Relaxed structures from a DFT study of a free-standing (111) film of 6 cation layers cut from polar orthorhombic (Pca21) Hf0.5Zr0.5O2; polar axis c, Hf and Zr in alternate planes, with 1 × (OH⁻ added on the positive face and H⁺ added on the negative face), doped with 2 Y for Hf and 1 O vacancy per 45 Å² cell

They can include metastable forms, forms that only their symmetry keeps from distorting, and reference structures, such as a clean host or a free molecule. Many lattices were held, and may come from another functional. Learned potentials proposed many of the starting structures, and made any amorphous part.

A film (2 H, 10 Hf, 48 O, 2 Y and 12 Zr atoms), relaxed in r2SCAN+rVV10:
74
Lattice="7.1419 0 0 3.5415 6.3552 0 0 0 32.8" pbc="T T F"
H 5.716 5.33 7.014
O 5.713 4.58 7.619
O 0.742 0.329 8.074
O 8.702 5.697 8.119
O 3.654 2.519 8.276
Zr 3.602 4.878 8.75
Hf 5.238 1.271 9.036
Zr 1.83 1.71 9.027
O 6.863 2.58 9.027
Hf 7.173 4.63 9.146
O 3.36 0.286 9.668
O 9.075 3.726 9.809
O 5.034 4.675 10.117
O 6.354 0.025 10.283
O 4.623 2.047 10.931
O 1.58 1.41 11.053
O 7.234 4.609 11.326
Zr 3.475 0.44 11.814
Zr 5.335 3.684 11.913
Hf 8.808 3.352 11.972
Hf 7.164 0.214 12.102
O 3.318 4.487 12.225
O 6.955 2.277 12.602
O 5.448 5.758 12.796
O 5.161 0.198 12.906
O 2.852 2.02 13.154
O 8.161 4.061 13.902
O 5.147 3.419 14.017
O 7.241 0.273 14.335
Zr 7.02 2.449 14.738
Hf 5.215 5.35 14.935
Zr 8.908 5.693 14.851
Hf 3.58 2.246 15.042
O 3.35 0.142 15.079
O 3.362 4.289 15.567
O 5.433 1.419 15.718
O 1.588 2.192 15.826
O 6.414 4.042 16.106
O 4.587 6.063 16.871
O 8.711 5.443 16.959
O 3.657 2.291 17.283
Zr 3.433 4.473 17.709
Zr 1.776 1.365 17.782
Hf 5.233 1.011 17.877
O 6.912 2.147 17.981
Hf 7.133 4.251 17.974
O 6.903 6.3 18.472
O 8.98 3.437 18.654
O 5.157 4.182 18.776
O 9.942 6.063 19.087
O 4.634 1.696 19.829
O 1.561 1.121 19.901
O 7.212 4.29 20.239
Zr 3.441 0.094 20.586
Zr 5.309 3.41 20.743
Hf 8.777 2.997 20.816
O 3.329 4.151 20.907
Hf 10.62 6.317 20.993
O 6.881 2.054 21.433
O 5.354 5.527 21.574
O 8.596 5.993 21.776
O 2.945 1.586 21.998
O 5.086 3.315 22.937
O 8.683 3.442 22.886
O 7.061 0.15 23.164
Y 6.895 2.295 23.683
Zr 3.394 2.429 23.737
Zr 8.806 5.411 23.772
Y 5.126 5.355 23.873
O 4.781 1.068 24.415
O 7.076 4.652 24.542
O 3.259 4.319 24.673
O 1.771 1.313 24.844
H 1.974 1.308 25.786

A film (2 H, 10 Hf, 48 O, 2 Y and 12 Zr atoms), relaxed in r2SCAN+rVV10:
74
Lattice="7.1419 0 0 3.5415 6.3552 0 0 0 32.8" pbc="T T F"
H 5.712 5.284 7.007
O 5.709 4.534 7.611
O 0.737 0.282 8.068
O 8.696 5.653 8.114
O 3.647 2.472 8.27
Zr 3.595 4.834 8.745
Hf 5.231 1.226 9.031
Zr 1.823 1.664 9.023
O 6.857 2.533 9.021
Hf 7.167 4.584 9.14
O 3.354 0.24 9.663
O 9.069 3.681 9.803
O 5.029 4.626 10.11
O 9.892 6.335 10.277
O 4.619 2 10.926
O 1.574 1.366 11.048
O 7.228 4.563 11.321
Zr 3.47 0.393 11.81
Zr 5.329 3.637 11.907
Hf 8.801 3.307 11.967
Hf 7.158 0.169 12.099
O 3.313 4.441 12.22
O 6.951 2.231 12.598
O 5.442 5.712 12.79
O 5.156 0.151 12.902
O 2.848 1.975 13.148
O 8.153 4.016 13.9
O 5.144 3.373 14.011
O 7.237 0.228 14.333
Zr 7.014 2.405 14.735
Hf 5.212 5.303 14.93
Zr 8.905 5.645 14.852
Hf 3.575 2.2 15.034
O 3.345 0.097 15.074
O 3.36 4.243 15.559
O 5.426 1.372 15.712
O 1.585 2.147 15.819
O 6.399 3.995 16.113
O 4.592 6.014 16.866
O 8.701 5.391 16.955
O 3.651 2.246 17.278
Zr 3.436 4.421 17.704
Zr 1.77 1.322 17.769
Hf 5.23 0.965 17.865
O 6.914 2.099 17.966
Hf 7.108 4.201 17.991
O 6.906 6.261 18.475
O 8.974 3.399 18.67
O 5.137 4.146 18.806
O 9.953 6.011 19.058
O 4.668 1.657 19.812
O 1.558 1.078 19.891
O 7.179 4.232 20.255
Zr 3.434 0.078 20.574
Hf 8.769 2.969 20.815
Zr 5.3 3.34 20.823
O 3.327 4.13 20.942
Hf 3.502 6.264 20.935
O 6.9 1.955 21.449
O 5.38 5.515 21.618
O 8.592 5.967 21.727
O 3.001 1.656 21.932
O 8.528 3.467 22.88
O 5.166 3.257 23.004
O 10.563 6.344 23.121
Y 6.933 2.095 23.704
Zr 8.876 5.355 23.683
Zr 3.301 2.274 23.811
Y 5.104 5.312 23.892
O 4.781 0.905 24.391
O 1.799 1.179 24.571
O 3.236 4.238 24.655
O 7.098 4.516 24.874
H 7.183 4.792 25.793

A film (2 H, 10 Hf, 48 O, 2 Y and 12 Zr atoms), relaxed in r2SCAN+rVV10:
74
Lattice="7.1419 0 0 3.5415 6.3552 0 0 0 32.6" pbc="T T F"
H 5.734 5.341 7.01
O 5.731 4.592 7.616
O 0.762 0.341 8.067
O 8.719 5.712 8.117
O 3.67 2.531 8.274
Zr 3.619 4.894 8.749
Hf 5.253 1.285 9.034
Zr 1.846 1.723 9.023
O 6.881 2.591 9.021
Hf 7.19 4.643 9.143
O 3.376 0.299 9.666
O 9.092 3.739 9.805
O 5.052 4.686 10.114
O 6.376 0.039 10.278
O 4.642 2.059 10.929
O 1.598 1.424 11.049
O 7.251 4.621 11.323
Zr 3.491 0.452 11.811
Zr 5.352 3.696 11.911
Hf 8.825 3.365 11.967
Hf 7.184 0.228 12.099
O 3.335 4.5 12.221
O 6.973 2.29 12.599
O 5.465 5.771 12.793
O 5.18 0.208 12.899
O 2.869 2.033 13.151
O 8.18 4.073 13.898
O 5.166 3.433 14.016
O 7.261 0.288 14.331
Zr 7.04 2.464 14.737
Zr 8.928 5.706 14.841
Hf 5.235 5.365 14.935
Hf 3.595 2.259 15.039
O 3.371 0.155 15.071
O 3.381 4.304 15.561
O 5.451 1.43 15.711
O 1.605 2.206 15.829
O 6.432 4.056 16.108
O 4.606 6.081 16.867
O 8.726 5.447 16.951
O 3.673 2.304 17.276
Zr 3.446 4.485 17.701
Zr 1.792 1.381 17.794
Hf 5.253 1.019 17.855
O 6.929 2.165 17.981
Hf 7.157 4.263 17.979
O 6.924 6.313 18.472
O 9.001 3.451 18.67
O 5.171 4.212 18.774
O 9.978 6.081 19.064
O 4.664 1.71 19.785
O 1.579 1.138 19.922
O 7.22 4.297 20.254
Zr 3.479 0.114 20.586
Zr 5.318 3.396 20.707
Hf 8.793 3.004 20.869
O 3.34 4.181 20.919
Hf 10.614 6.333 20.98
O 6.879 2.061 21.443
O 5.386 5.547 21.642
O 8.648 6.064 21.718
O 3.039 1.643 21.95
O 5.069 3.328 22.862
O 8.672 3.362 22.985
O 7.15 0.157 23.189
Y 6.835 2.293 23.704
Zr 5.051 5.238 23.742
Zr 3.398 2.397 23.756
Y 8.779 5.457 23.863
O 4.873 1.25 24.523
O 6.787 4.655 24.533
O 3.482 4.285 24.679
O 1.953 1.007 24.756
H 2.387 0.786 25.59

A film (2 H, 10 Hf, 48 O, 2 Y and 12 Zr atoms), relaxed in r2SCAN+rVV10:
74
Lattice="7.1419 0 0 3.5415 6.3552 0 0 0 32.9" pbc="T T F"
H 5.654 5.122 6.988
O 5.66 4.354 7.571
O 0.702 0.096 8.012
O 8.655 5.454 8.062
O 3.601 2.311 8.214
Zr 3.56 4.647 8.699
Hf 5.207 1.047 8.943
O 6.838 2.352 8.905
Zr 1.775 1.498 8.954
Hf 7.117 4.394 9.1
O 3.302 0.066 9.574
O 9.026 3.511 9.774
O 4.993 4.432 10.078
O 9.867 6.154 10.199
O 4.663 1.794 10.825
O 1.521 1.221 10.993
O 7.151 4.364 11.302
Zr 3.425 0.22 11.695
Hf 8.753 3.121 11.917
Zr 5.227 3.459 11.9
Hf 7.049 0.034 12.039
O 3.282 4.295 12.167
O 6.85 2.099 12.506
O 5.363 5.702 12.783
O 8.564 6.105 12.828
O 3.105 1.854 12.95
O 8.46 3.48 14.026
O 5.257 3.428 14.1
O 7.001 0.244 14.251
Zr 6.889 2.248 14.724
Hf 3.343 2.417 14.89
Hf 5.023 5.463 14.923
Zr 8.781 5.488 14.858
O 1.85 1.163 15.415
O 4.886 1.191 15.378
O 3.314 4.397 15.355
O 6.908 4.966 15.533
O 6.928 2.477 16.743
O 4.919 5.464 17.019
O 8.89 5.492 17.015
O 3.354 2.589 17.141
Zr 6.918 4.572 17.664
Y 1.572 1.359 17.817
Y 5.142 1.365 17.826
Zr 3.322 4.495 17.941
O 3.361 0.075 18.563
O 5.407 3.563 18.701
O 8.437 3.577 18.711
O 6.931 0.305 18.77
O 3.345 4.305 19.976
O 1.751 1.473 20.181
O 4.978 1.458 20.213
O 6.92 4.615 20.573
Zr 3.353 0.305 20.78
Hf 6.938 0.423 20.762
Zr 5.138 3.539 20.836
Hf 8.703 3.537 20.84
O 6.959 2.307 21.567
O 8.975 5.623 21.559
O 4.862 5.663 21.567
O 3.326 2.678 21.878
O 3.374 0.143 22.867
O 5.446 3.728 23.087
O 8.406 3.73 23.138
O 6.931 0.4 23.223
Hf 5.108 5.717 23.64
Zr 8.705 5.723 23.64
Zr 6.92 2.381 23.67
Hf 3.356 2.609 23.846
O 1.708 1.495 24.449
O 5.019 1.532 24.465
O 3.386 4.567 24.482
O 6.841 5.063 24.979
H 6.824 5.298 25.912

A film (2 H, 10 Hf, 48 O, 2 Y and 12 Zr atoms), relaxed in r2SCAN+rVV10:
74
Lattice="7.1419 0 0 3.5415 6.3552 0 0 0 32.9" pbc="T T F"
H 5.708 5.212 7.008
O 5.719 4.445 7.591
O 0.743 0.179 8.058
O 8.714 5.546 8.097
O 3.657 2.402 8.254
Zr 3.61 4.73 8.741
O 6.888 2.44 8.939
Hf 5.264 1.131 8.986
Zr 1.827 1.584 8.988
Hf 7.168 4.482 9.123
O 3.357 0.155 9.601
O 9.073 3.593 9.796
O 5.071 4.522 10.096
O 9.903 6.252 10.259
O 4.702 1.887 10.877
O 1.564 1.295 11.025
O 7.215 4.455 11.338
Zr 3.472 0.293 11.721
Hf 8.812 3.2 11.945
Zr 5.287 3.557 11.924
Hf 7.096 0.126 12.108
O 3.34 4.381 12.132
O 6.915 2.202 12.583
O 5.426 5.789 12.837
O 8.591 6.213 12.901
O 3.108 1.896 12.998
O 8.683 3.625 14.038
O 5.113 3.539 14.101
O 7.035 0.184 14.309
Y 6.929 2.381 14.849
Hf 3.404 2.508 14.882
Zr 8.809 5.531 14.895
Zr 5.052 5.509 15.006
O 4.885 1.229 15.49
O 1.87 1.363 15.577
O 6.907 4.788 15.586
O 3.344 4.404 15.701
O 8.842 5.647 17.038
O 4.814 5.865 17.08
O 6.885 2.195 17.267
O 3.561 2.452 17.274
Hf 5.163 1.161 17.844
Zr 1.785 1.431 17.784
Y 6.98 4.471 17.888
Zr 3.349 4.56 17.892
O 3.368 0.201 18.549
O 8.857 3.444 18.69
O 5.05 4.129 18.889
O 10.019 6.319 19.072
O 1.538 1.239 19.947
O 4.716 1.788 19.864
O 7.155 4.477 20.305
Zr 3.424 0.283 20.673
Zr 5.306 3.49 20.831
Hf 8.702 3.187 20.891
O 3.255 4.325 20.916
Hf 7.112 0.099 20.987
O 6.902 2.111 21.543
O 5.332 5.612 21.663
O 8.678 6.306 21.775
O 2.878 1.884 22.036
O 8.114 3.888 22.846
O 5.093 3.323 22.922
O 7.192 0.16 23.255
Hf 5.081 5.161 23.743
Zr 8.817 5.629 23.706
Zr 6.979 2.272 23.761
Hf 3.394 2.151 23.95
O 6.784 6.264 24
O 5.231 1.294 24.518
O 3.243 4.287 24.459
O 1.541 1.968 24.726
O 6.217 3.867 25.097
H 6.671 4.153 25.892

A film (2 H, 10 Hf, 48 O, 2 Y and 12 Zr atoms), relaxed in r2SCAN+rVV10:
74
Lattice="7.1419 0 0 3.5415 6.3552 0 0 0 33.1" pbc="T T F"
H 4.476 6.129 6.976
O 4.622 6.055 7.923
O 3.502 2.738 8.417
O 8.748 5.518 8.352
O 6.974 2.721 8.728
Zr 3.398 4.666 9.123
Y 5.2 1.412 9.189
Y 1.691 1.572 9.242
Zr 7.277 4.588 9.514
O 3.398 0.25 9.973
O 5.187 4.433 10.144
O 9.033 3.717 10.242
O 6.767 0.152 10.359
O 4.663 2.062 11.294
O 1.637 1.466 11.446
O 7.233 4.624 11.671
Zr 3.488 0.491 12.091
Zr 5.346 3.724 12.198
Hf 8.84 3.36 12.344
Hf 7.201 0.286 12.354
O 3.368 4.543 12.381
O 6.96 2.323 12.928
O 5.214 0.171 13.146
O 5.444 5.8 13.069
O 2.914 2.089 13.494
O 8.21 4.093 14.243
O 5.171 3.479 14.32
O 7.27 0.325 14.634
Zr 7.043 2.501 15.059
Zr 8.942 5.758 15.142
Hf 5.244 5.404 15.232
O 3.39 0.186 15.351
Hf 3.609 2.303 15.368
O 3.39 4.346 15.871
O 5.46 1.466 16.029
O 1.614 2.236 16.149
O 6.424 4.089 16.424
O 4.633 6.115 17.173
O 8.726 5.491 17.261
O 3.681 2.332 17.596
Zr 3.461 4.517 18.007
Zr 1.799 1.415 18.106
Hf 5.257 1.052 18.179
O 6.935 2.2 18.311
Hf 7.156 4.309 18.295
O 6.941 6.354 18.817
O 9.008 3.492 18.98
O 5.166 4.241 19.092
O 10.008 6.112 19.357
O 4.661 1.744 20.122
O 1.618 1.17 20.231
O 7.226 4.353 20.534
Zr 3.47 0.177 20.936
Zr 5.362 3.402 21.053
Hf 8.791 3.097 21.176
Hf 3.578 6.346 21.229
O 3.349 4.216 21.258
O 6.949 2.005 21.777
O 5.414 5.508 21.906
O 8.738 6.205 22.014
O 2.914 1.769 22.323
O 5.166 3.212 23.15
O 8.157 3.791 23.09
O 0.119 0.054 23.491
Zr 8.884 5.528 23.948
Zr 7.034 2.16 23.995
Hf 5.145 5.044 23.982
Hf 3.45 2.041 24.215
O 6.847 6.147 24.264
O 3.305 4.18 24.696
O 5.297 1.18 24.763
O 1.594 1.872 24.978
O 6.259 3.746 25.339
H 6.726 4.04 26.124

A film (2 H, 10 Hf, 48 O, 2 Y and 12 Zr atoms), relaxed in r2SCAN+rVV10:
74
Lattice="7.1419 0 0 3.5415 6.3552 0 0 0 33.1" pbc="T T F"
H 5.223 6.006 7.002
O 5.051 5.94 7.945
O 8.553 5.799 8.346
O 3.544 2.489 8.444
O 6.702 2.661 8.731
Y 3.358 4.705 9.024
Zr 5.057 1.382 9.231
Y 1.567 1.55 9.254
Zr 7.097 4.647 9.455
O 3.357 0.291 10.061
O 8.826 3.692 10.095
O 5.166 4.505 10.227
O 6.725 0.31 10.277
O 4.67 2.062 11.207
O 1.599 1.495 11.446
O 7.19 4.673 11.669
Zr 3.432 0.516 12.125
Zr 5.3 3.756 12.161
O 3.292 4.588 12.246
Hf 7.146 0.326 12.3
Hf 8.771 3.409 12.259
O 6.908 2.364 12.892
O 5.368 5.827 13.046
O 5.187 0.222 13.119
O 2.907 2.169 13.44
O 8.186 4.133 14.196
O 5.125 3.534 14.3
O 7.223 0.371 14.6
Zr 7.002 2.551 15.017
Zr 8.9 5.8 15.111
Hf 5.196 5.453 15.206
O 3.348 0.236 15.281
Hf 3.568 2.357 15.332
O 3.344 4.397 15.848
O 5.414 1.518 15.997
O 1.573 2.276 16.11
O 6.398 4.146 16.388
O 4.596 6.164 17.146
O 8.682 5.548 17.231
O 3.635 2.383 17.566
Zr 3.417 4.571 17.982
Hf 5.213 1.108 18.148
Zr 1.753 1.47 18.075
O 6.892 2.254 18.278
Hf 7.112 4.364 18.264
O 3.356 0.053 18.789
O 8.962 3.548 18.949
O 5.123 4.291 19.061
O 9.966 6.168 19.328
O 4.619 1.798 20.094
O 1.574 1.226 20.202
O 7.181 4.407 20.507
Zr 3.426 0.232 20.907
Zr 5.318 3.457 21.026
Hf 8.747 3.152 21.147
Hf 7.134 0.046 21.201
O 3.306 4.271 21.226
O 6.906 2.06 21.75
O 5.369 5.564 21.878
O 8.694 6.259 21.986
O 2.871 1.825 22.295
O 5.123 3.268 23.122
O 8.116 3.846 23.063
O 0.075 0.109 23.463
Zr 8.84 5.583 23.92
Zr 6.99 2.216 23.967
Hf 5.101 5.1 23.955
Hf 3.406 2.097 24.187
O 6.803 6.203 24.233
O 5.253 1.236 24.734
O 3.262 4.235 24.67
O 1.55 1.926 24.952
O 6.216 3.803 25.312
H 6.682 4.096 26.098

A film (2 H, 10 Hf, 48 O, 2 Y and 12 Zr atoms), relaxed in r2SCAN+rVV10:
74
Lattice="7.1419 0 0 3.5415 6.3552 0 0 0 33.1" pbc="T T F"
H 4.894 5.846 7.021
O 5.015 5.757 7.971
O 8.925 5.727 8.256
O 3.704 2.587 8.46
O 6.86 2.383 8.656
Zr 3.392 4.613 9.134
Zr 5.241 1.261 9.211
Y 1.743 1.496 9.212
Y 7.089 4.552 9.261
O 3.477 0.257 9.953
O 9.016 3.626 10.085
O 5.062 4.468 10.246
O 6.728 0.089 10.328
O 4.826 1.952 11.183
O 1.646 1.388 11.386
O 7.223 4.545 11.633
Zr 3.513 0.401 12.049
Hf 8.821 3.311 12.247
Zr 5.368 3.654 12.169
Hf 7.22 0.212 12.333
O 3.35 4.477 12.347
O 6.995 2.244 12.903
O 5.457 5.742 13.038
O 5.228 0.112 13.109
O 2.979 2.033 13.395
O 8.244 4.017 14.188
O 5.197 3.423 14.281
O 0.14 0.249 14.593
Zr 7.067 2.435 15.019
Zr 8.958 5.679 15.097
Hf 5.263 5.34 15.195
O 3.409 0.122 15.296
Hf 3.627 2.235 15.297
O 3.411 4.274 15.83
O 5.474 1.403 15.976
O 1.643 2.156 16.088
O 6.459 4.029 16.376
O 4.657 6.047 17.131
O 8.749 5.428 17.215
O 3.701 2.265 17.547
Zr 3.484 4.448 17.961
Hf 5.279 0.99 18.128
Zr 1.826 1.35 18.059
O 6.96 2.134 18.253
Hf 7.179 4.244 18.251
O 6.964 6.289 18.772
O 9.029 3.426 18.932
O 5.19 4.171 19.044
O 10.03 6.048 19.31
O 4.686 1.678 20.076
O 1.64 1.105 20.183
O 7.248 4.286 20.489
Zr 3.493 0.112 20.89
Zr 5.383 3.336 21.008
Hf 8.814 3.031 21.13
O 3.372 4.15 21.209
Hf 3.599 6.28 21.181
O 6.972 1.939 21.732
O 5.435 5.444 21.859
O 8.761 6.138 21.968
O 2.938 1.704 22.276
O 8.183 3.724 23.045
O 5.189 3.148 23.104
O 3.682 6.343 23.446
Zr 7.057 2.095 23.95
Hf 5.168 4.979 23.936
Zr 8.907 5.462 23.902
Hf 3.472 1.977 24.169
O 6.87 6.082 24.213
O 5.319 1.115 24.714
O 3.328 4.114 24.653
O 1.617 1.805 24.934
O 6.283 3.682 25.294
H 6.75 3.976 26.079
